## IrAsSe (P213)
r²SCAN results
formation energy per atom: -0.6 eV atom⁻¹

## Y10Ir3Pd27 (#87)
r²SCAN results
modulus of elasticity in shear: 63 GPa
tensile modulus: 165 GPa